Simulation summary

According to PET-OMAD-S (machine-learned potential), the (10-10) surface plane of WN (tungsten mononitride) in P6₃mc, no. 186 (5.1 Å film) has a surface formation energy of 1.3 J/m^2.

At the DFT (PBE) level, TaW₂CN₂(010) in Amm2, no. 38 (8.8 Å film) shows a surface formation energy of 2.4 J/m^2.

At the PBE+U level, the (100) surface of ZrTiO4 in C2/m (10.1 Å film) (remark: doubtful: it includes the strain energy of another functional's geometry) shows a surface formation energy of 1.1 J/m^2.

At the PET-OMat-S (machine-learned potential) level, the (110) surface of CoPt3Ni2 in P4/mmm (3.8 Å film) shows a surface formation energy of 2.1 J/m^2.

At the DFT-LDA level, Ba₂IrO₄(001) in I4/mmm, no. 139 (13.1 Å film) shows a surface formation energy of 0.6 J/m^2.

At the vdW-DF-C09 level, rock-salt tantalum monocarbide(110) (6.3 Å film) (remark: doubtful: it includes the strain energy of another functional's geometry) shows a surface formation energy of 4.0 J/m^2. In the lab, TaC (phase not stated) shows a mean surface energy of 1.29 J/m² (1373 K).

According to DFT (r2SCAN), the (100) surface of Ti4CN in Cmmm (10.6 Å film) (remark: doubtful: it includes the strain energy of another functional's geometry) has a surface formation energy of 2.8 J/m^2.

At the PW91 level, the (110) surface of MnRh in Pm-3m (16.9 Å film) (remark: doubtful: it includes the strain energy of another functional's geometry) shows a surface formation energy of 2.1 J/m^2.

According to DFT (r2SCAN), the (001) surface of rock-salt CaSe in Fm-3m (5.9 Å film) has a surface formation energy of 0.4 J/m^2.

At the DFT (PBEsol) level, SrLa(11-20) in P-6m2, no. 187 (7.7 Å film) shows a surface formation energy of 0.6 J/m^2.

According to DFT (PBEsol), the (001) surface plane of IrO₂ (iridium dioxide) in P4₂/mnm, no. 136 (4.7 Å film) has a surface formation energy of 2.9 J/m^2.

According to DFT (r2SCAN), ordered Mg₀.₅Cd₀.₂₅Zn₀.₂₅O(010) in Amm2, no. 38 (4.0 Å film) has a surface formation energy of 3.2 J/m^2.

At the DFT (PBE) level, the (11-20) surface of GaInAsBi in R3m (4.5 Å film) shows a surface formation energy of 0.3 J/m^2.

According to MACE-MPA-0 (machine-learned potential), MnNbAs₂(11-20) in P-3m1, no. 164 (6.8 Å film) has a surface formation energy of 1.2 J/m^2.

According to r²SCAN+rVV10, the (001) surface of Cu in Fm-3m (10.7 Å film) (remark: doubtful: it includes the strain energy of another functional's geometry) has a surface formation energy of 2.0 J/m^2. When Cu (Fm-3m) is measured, the mean surface energy is 1.65 J/m² (solid-vapor).

According to DFT (PBE), β-cobalt(110) (6.1 Å film) (remark: doubtful: it includes the strain energy of another functional's geometry) has a surface formation energy of 3.3 J/m^2. In the lab, Co (Fm-3m) shows a mean surface energy of 2.282 J/m² (high temperature, near melting point).